Calculated properties

compound, symmetry, system, method, remark, energy of formation [eV per atom]
In4Se3S, Pm, "sheet, 1 layer", PBEsol+D3(BJ), doubtful: it includes the strain energy of another functional's geometry, -0.40
Sr4Bi2O (strontium bismuth oxide), "I4/mmm, #139", -, MACE-MPA-0+D3(BJ) (machine-learned potential), -, -1.59
L12 Pd3Sn, -, -, RPBE, -, -0.49
Pt8SiGe3, I4/mmm, -, DFT (PBEsol), -, -0.49